1. beta-V2O(PO4) (I41/amd): r2SCAN meta-GGA distance between the nearest phosphorus and oxygen atoms 1.53 Å, distance between the nearest vanadium and oxygen atoms 2.05 Å
2. Na2MnSiO4 (Pc): r2SCAN+U distance between the nearest silicon and oxygen atoms 1.64 Å, distance between the nearest manganese and oxygen atoms 2.03 Å, distance between the nearest sodium and oxygen atoms 2.24 Å
3. In3MoO7 (P21): r2SCAN+U distance between the nearest molybdenum and oxygen atoms 1.81 Å, distance between the nearest indium and oxygen atoms 2.10 Å
4. Ga2S3 (Imm2): r2SCAN meta-GGA distance between the nearest gallium and sulfur atoms 2.20 Å
5. Ru2O2F3 (C2/c): r2SCAN meta-GGA distance between the nearest ruthenium and oxygen atoms 1.94 Å, distance between the nearest ruthenium and fluorine atoms 2.01 Å
6. AuOF (R-3): r2SCAN meta-GGA distance between the nearest gold and fluorine atoms 1.92 Å, distance between the nearest gold and oxygen atoms 1.98 Å
7. Ba2Sb2O2Se3 (C2/m): r2SCAN+rVV10 distance between the nearest antimony and oxygen atoms 1.95 Å, distance between the nearest barium and oxygen atoms 2.61 Å, distance between the nearest antimony and selenium atoms 2.84 Å
8. perovskite neodymium manganite: r2SCAN+U distance between the nearest manganese and oxygen atoms 1.92 Å, distance between the nearest neodymium and oxygen atoms 2.37 Å
9. Ba3SrN2F2 (Cm): r2SCAN meta-GGA distance between the nearest strontium and fluorine atoms 2.60 Å, distance between the nearest barium and nitrogen atoms 2.64 Å
10. barium metatantalate (BaTa2O6) (Pmma): r2SCAN meta-GGA distance between the nearest tantalum and oxygen atoms 1.94 Å, distance between the nearest barium and oxygen atoms 2.79 Å
11. BeAlSiO4(OH) (P21/c): r2SCAN meta-GGA distance between the nearest hydrogen and oxygen atoms 0.97 Å, distance between the nearest beryllium and oxygen atoms 1.61 Å, distance between the nearest silicon and oxygen atoms 1.63 Å, distance between the nearest aluminum and oxygen atoms 1.85 Å
12. Ba3ThF10 (Cmcm): r2SCAN meta-GGA distance between the nearest thorium and fluorine atoms 2.25 Å, distance between the nearest barium and fluorine atoms 2.64 Å
13. ordered Cd0.25Zn0.75O (Pmn21): r2SCAN meta-GGA distance between the nearest zinc and oxygen atoms 1.96 Å, distance between the nearest cadmium and oxygen atoms 2.18 Å
14. Ag2AlBSe4 (I-4): r2SCAN meta-GGA distance between the nearest boron and selenium atoms 2.08 Å, distance between the nearest aluminum and selenium atoms 2.40 Å, distance between the nearest silver and selenium atoms 2.62 Å
15. MgAs2Te4 (R-3m): r2SCAN+rVV10 distance between the nearest arsenic and tellurium atoms 2.82 Å, distance between the nearest magnesium and tellurium atoms 2.93 Å
16. ScV3O9 (C2/c): r2SCAN meta-GGA distance between the nearest vanadium and oxygen atoms 1.65 Å, distance between the nearest scandium and oxygen atoms 2.09 Å
17. C2H6N4O4PRb (Fdd2): r2SCAN+rVV10 distance between the nearest nitrogen and hydrogen atoms 1.01 Å, distance between the nearest carbon and oxygen atoms 1.25 Å, distance between the nearest phosphorus and oxygen atoms 1.50 Å, distance between the nearest rubidium and oxygen atoms 2.89 Å
18. Ba3CrN3 (P63/m): r2SCAN meta-GGA distance between the nearest chromium and nitrogen atoms 1.71 Å, distance between the nearest barium and nitrogen atoms 2.80 Å
19. ScZr3Sb2 (I4mm): r2SCAN meta-GGA distance between the nearest scandium and antimony atoms 2.93 Å, NN Zr–Zr separation 2.93 Å, distance between the nearest zirconium and antimony atoms 2.95 Å
20. KLiTmF5 (P21/c): r2SCAN meta-GGA distance between the nearest lithium and fluorine atoms 1.83 Å, distance between the nearest thulium and fluorine atoms 2.16 Å, distance between the nearest potassium and fluorine atoms 2.59 Å
21. Ca4MgSi2N6 (Fddd): r2SCAN meta-GGA distance between the nearest silicon and nitrogen atoms 1.72 Å, distance between the nearest magnesium and nitrogen atoms 2.14 Å, distance between the nearest calcium and nitrogen atoms 2.36 Å
22. AgCuInGaTe4 (I-4): r2SCAN+rVV10 distance between the nearest copper and tellurium atoms 2.57 Å, distance between the nearest gallium and tellurium atoms 2.63 Å, distance between the nearest silver and tellurium atoms 2.76 Å, distance between the nearest indium and tellurium atoms 2.81 Å
23. CsCuO2 (Cmcm): r2SCAN meta-GGA distance between the nearest copper and oxygen atoms 1.82 Å, distance between the nearest cesium and oxygen atoms 2.96 Å
24. SmZrF7 (P21): r2SCAN meta-GGA distance between the nearest zirconium and fluorine atoms 2.01 Å, distance between the nearest samarium and fluorine atoms 2.23 Å
25. ordered Mg0.75Cd0.25Se (P-43m): r2SCAN+rVV10 distance between the nearest magnesium and selenium atoms 2.57 Å, distance between the nearest cadmium and selenium atoms 2.64 Å
26. Co2AlSi2 (P-3m1): r2SCAN meta-GGA distance between the nearest cobalt and silicon atoms 2.25 Å, distance between the nearest cobalt and aluminum atoms 2.37 Å
27. ZnGeP2 (P-4m2): r2SCAN meta-GGA distance between the nearest zinc and phosphorus atoms 2.34 Å, distance between the nearest germanium and phosphorus atoms 2.35 Å
28. Ag2Cr3SbS8 (R-3m): r2SCAN meta-GGA distance between the nearest silver and sulfur atoms 2.42 Å, distance between the nearest chromium and sulfur atoms 2.42 Å, distance between the nearest antimony and sulfur atoms 2.55 Å
29. GdPdSb2 (P4/nmm): r2SCAN meta-GGA distance between the nearest palladium and antimony atoms 2.69 Å, NN Sb–Sb separation 3.13 Å, distance between the nearest gadolinium and antimony atoms 3.26 Å
30. CaNi2O4 (P2/c): r2SCAN+U distance between the nearest nickel and oxygen atoms 1.87 Å, distance between the nearest calcium and oxygen atoms 2.29 Å
31. Tl2GeS3 (P-1): r2SCAN+rVV10 distance between the nearest germanium and sulfur atoms 2.17 Å, distance between the nearest thallium and sulfur atoms 2.99 Å
32. KTbGeS4 (P21): r2SCAN+rVV10 distance between the nearest germanium and sulfur atoms 2.18 Å, distance between the nearest terbium and sulfur atoms 2.79 Å, distance between the nearest potassium and sulfur atoms 3.16 Å